DFT results

PET-OMat-S+D3(BJ) (machine-learned potential) predicts that an isolated sheet of rhombohedral ordered InTe0.5Se0.5 (R3m) (1-layer) has a formation energy of -0.30 eV per atom.